Computed values

LDA gives the Ruddlesden-Popper phase Sr4Ti3O10 with 2 Sn substituted for Ti in a cell of 2 formula units (lowest-energy arrangement found, stress-free relaxation, SG P21/c, a ≤ b per the ideal Ruddlesden-Popper cell, single domain at 0 K with strain fixed) (remark: the same calculation in r2SCAN+rVV10 missed its lab check; the Ruddlesden-Popper cell can't hold tilts that may lower it; functionals give different space groups) a b-axis relative permittivity between −1 and +1 MV/cm of 85.8, an induced dielectric polarization P_ind (E ∥ b, 1 MV/cm) of 7.50 μC/cm² and an energy stored per unit volume in a 1 MV/cm field parallel to b of 3.52 J/cm³. r²SCAN predicts that strontium and molybdenum co-doped HfO2, antipolar orthorhombic phase (Pbca), at 3.12% and 3.12% of cation sites, respectively (zero pressure, one Hf30SrMoO64 SQS) (remark: not checked against measurements) has a total energy difference with respect to the polar Pca2_1 polymorph of -16.0 meV per formula unit. RPBE on rescaled r2SCAN geometries predicts that an added oxygen atom in amorphous Ni50Zr50 (ensemble average over cells, no zero-point contribution) (remark: not checked against measurements; for H in metallic glasses such barriers are mostly above the measured ones; a learned potential made the glass) has an E_a per atom for permeation from triplet O2(g) of -2.91 eV. r2SCAN on HSE06 geometries predicts that a complex of Zn incorporated on the Ga sublattice and N incorporated on the O sublattice in monoclinic Ga2O3 (charge +2, spin 1, on the Ga site with 4 O at a mean 1.84 Å and the O site with 3 Ga at a mean 1.91 Å, about C1 symmetry, nucleus: N with 1 O at 1.27 Å and 1 Zn at 2.20 Å, part of the defect and with the most spin) (remark: the ground state is unsure; in a test radical the isotropic part was over 25% off the all-electron value) has an a_iso(¹⁴N) of 41.9 MHz and a nitrogen-14 anisotropic hyperfine parameter (A∥ − a)/2 of -19.0 MHz. CCSD(T)//ωB97X-D3(BJ) predicts that the gas-phase dissociative electron attachment e⁻ + MoO2(OiPr) → MoO2 + OiPr⁻ (remark: not checked against measurements; some of this molecule's thresholds have a large triples correction) has a 0 K thermochemical limit for the reaction of 2.88 eV. r2SCAN+rVV10 predicts that tetragonal (P42/nmc) Hf0.5Zr0.5O2 with Sc on 9.38% of the cation sites and V on 9.38% of the cation sites (stress-free, one quasi-random Hf13Zr13Sc3V3O64 cell) (remark: not checked against measurements) has a calculated band gap (counting any defect levels) of 2.52 eV. DD-PBE0 on HSE06 geometries predicts that a complex of an O monovacancy and Lu incorporated on the Hf sublattice in monoclinic HfO2 (charge 0, spin 1/2, on the O site with 3 Hf at a mean 2.08 Å, about C1 symmetry, nucleus: Hf with 7 O at 2.04 to 2.25 Å, 3.38 Å from the atom with the most spin) (remark: hardly checked against measurements for such a metal; the orbital term is left out, and may be large; the isotropic part lacks core polarization) has a ¹⁷⁷Hf isotropic hyperfine parameter a_iso of 16.6 MHz and a ¹⁷⁷Hf dipolar HFC A_dip (A∥ = A_iso + 2A_dip) of 0.45 MHz. collision-limit rate theory on ωB97M-V//ωB97X-D3(BJ) gives the metathesis reaction InHCl2 + BH3 → InH2Cl + BH2Cl in the gas phase (remark: not checked against measurements; no saddle was found, and the real rate may be far lower) a log10 of an upper limit on the reaction probability per collision at 100 °C in the high-pressure limit of -0.7, a log10 of an upper limit on the reaction probability per collision at 200 °C in the high-pressure limit of -0.6, a log10 of an upper limit on the reaction probability per collision at 300 °C in the high-pressure limit of -0.5 and a log10 of an upper limit on the reaction probability per collision at 400 °C in the high-pressure limit of -0.4.